## an O vacancy near the interface of amorphous SiO2 on amorphous InGaZnO4 (model 2), 2.3 Å into the amorphous InGaZnO4 from interface 1, at a site bonded to 1 Ga + 1 In + 1 Zn
HISS results
remark: one site in one model; one charge is only metastable; the defect moves or rebonds away from this site; not converged with the cell's size; an unsure charge correction; a lower structure may be missing; the same calculation in HSE06 missed its lab check
transition level above valence band of amorphous InGaZnO4 (+2/+1): 5.55 eV

## O vacancy with added S near the amorphous Al₂O₃/amorphous InGaZnO₄ interface, 0.4 Å into the amorphous Al2O3 from interface 2
HISS results
remark: one site in one model; includes a wider rearrangement of the stack; its depth differs with its charge; the same calculation in HSE06 missed its lab check
transition level above valence band of amorphous InGaZnO4 (+4/+2): 1.79 eV